Within PBEsol, the Cr3S4(001) surface (C2/m) (10.4 Å thin film) (remark: not the ground state) is found to have a total magnetic moment per atom of 1.13 μ_B/atom.